Calculated properties

| crystal | case | theory | remark | s-projected atomic spin population (PAW sphere) [electrons] | atomic p spin population (PAW sphere) [electrons] | on-site d spin population (PAW sphere) [electrons] |
|---|---|---|---|---|---|---|
| amorphous In-Ga-Zn oxide (In:Ga:Zn = 1:3:6) | Ga atom (neighbours O at 1.85, 1.88, 1.92, 1.98 and 2.04 Å; nearest metal Zn at 2.78 Å; 4.06 Å from the defect) at an O vacancy (charge +1; the missing O was bonded to 2 Ga and 1 Zn; nearest metals Ga at 1.7 Å, Ga at 1.8 Å, Zn at 2.6 Å, Zn at 3.2 Å and Ga at 3.3 Å) | r2SCAN meta-GGA | a learned potential made the glass; this form is never the stable one in HSE06 | -0.001 | -0.001 | 0.000 |